Simulation summary

* trigonal ZnVSrF6 (P312): PBEsol mean electron effective mass 0.56 electron masses
* monoclinic ZnMg3SeTe3 (Pm): r2SCAN mean electron effective mass 0.18 electron masses
* tetragonal Rb3CsS2 (P-4m2): PBEsol mean electron effective mass 0.34 electron masses
* tetragonal PdBa3O4 (I4/mmm): r2SCAN+rVV10 (remark: doubtful) mean electron effective mass 0.58 electron masses
* monoclinic HgAg2GeS2Se2 (C2): mBJ mean electron effective mass 0.17 electron masses
* triclinic Sc2Hg2Ag2TeS5 (P1): r2SCAN mean electron effective mass 0.34 electron masses
* trigonal ZnPb2I6 (P-31m): rev-vdW-DF2 (remark: doubtful) mean electron effective mass 0.69 electron masses
* monoclinic Ta2YScO8 (P2): HSE06 (remark: doubtful) mean electron effective mass 1.78 electron masses